[DFT-r2SCAN] tetragonal La6YMg in P4/mmm: La–La nearest-neighbor distance = 3.69 Å, minimum La–Mg interatomic distance = 3.69 Å, minimum La–Y interatomic distance = 3.70 Å
[DFT-r2SCAN] monoclinic Fe3ZnB2 in C2/m: density of states at the Fermi level = 0.42 per eV per atom
[DFT-r2SCAN] PbCuF6 in P-1: hole eff. mass (23° from [01−1]) = 3.1 m_e, mh at 16° to [100] = 7.1 m_e, hole eff. mass (5° from [1−1−1]) = 8.5 m_e
[r²SCAN shifted to the HSE06 gap] tetragonal BaTc2F11 in I4/mcm: index of refraction at 589 nm for light polarized perpendicular to the c-axis = 1.31, RI at 589 nm (along c) = 1.64
[r²SCAN+SOC] trigonal C7H10Cl3NO4 in P31: valence-band spin splitting = 1 meV, spin-orbit-induced spin splitting in the conduction band = 2 meV
[r²SCAN+rVV10] monoclinic Na2Pa2HfSe6 in C2/m: average volume of sodium atoms by Bader partitioning = 9.4 Å3, average volume of protactinium atoms by Bader partitioning = 21.7 Å3, average volume of hafnium atoms by Bader partitioning = 14.5 Å3, average volume of selenium atoms by Bader partitioning = 35.2 Å3
[DFT-r2SCAN] monoclinic Ba3Ga2Sn7 in P2/m: minimum Ga–Sn interatomic distance = 2.71 Å, Sn–Sn nearest-neighbor distance = 2.89 Å, minimum Ba–Sn interatomic distance = 3.54 Å
[r²SCAN+rVV10] monoclinic K3BSe3 in C2/c: mean net atomic charge of K from Bader analysis = 0.80 e, mean net atomic charge of B from Bader analysis = 0.79 e, mean net atomic charge of Se from Bader analysis = -1.07 e
[DFT-r2SCAN] triclinic Ba2UO2(PO4)2 in P-1: per-atom electron population of the occupied P(3p) states = 1.0, normalized first moment of the occupied P 3p projected density of states about the VBM = -4.62 eV, per-atom electron population of the occupied O(2p) states = 4.9, normalized first moment of the occupied O 2p projected density of states about the VBM = -2.38 eV
[DFT-r2SCAN] orthorhombic V6Mo5Co in Immm: cobalt electric field gradient (Vzz) = 0.55 ×10²¹ V/m², EFG asymmetry (Co) = 0.10, magnitude of e²qQ/h at the Co site = 5.55 MHz, highest ν_NQR(Co) = 1.19 MHz
[DFT-r2SCAN] orthorhombic Y2PtCuAl4 in Amm2: copper electric field gradient (Vzz) = 2.60 ×10²¹ V/m², EFG asymmetry (Cu) = 0.35, magnitude of e²qQ/h at the Cu site = 13.8 MHz, highest ν_NQR(Cu) = 7.06 MHz
[DFT-r2SCAN] monoclinic NaCe2Ag3S6 in C2/m: normalized first moment of the occupied S 3p projected density of states about the VBM = -2.38 eV
[r²SCAN+U] monoclinic Ca2ScWO6 in P21/c: electron effective mass along b = 0.63 m_e, me* along a = 0.84 m_e, effective electron mass along c* = 42 m_e
[r²SCAN+rVV10] tetragonal FrAmTe4 in P4/nbm: Am 6d partial density of states at the Fermi level per eV per Am atom = 0.16, Am 5f partial density of states at the Fermi level per eV per Am atom = 1.72, Te 5s partial density of states at the Fermi level per eV per Te atom = 0.004, Te 5p partial density of states at the Fermi level per eV per Te atom = 0.24
[DFT-r2SCAN] monoclinic Sr2Au2Al in C2/c: N(EF) including spin-orbit coupling = 0.59 per eV per atom
[DFT-HSE06] trigonal ordered Cd0.5Zn0.5O in P3m1: calculated smallest direct gap = 1.49 eV, calculated band-gap energy (incl. SOC) = 1.48 eV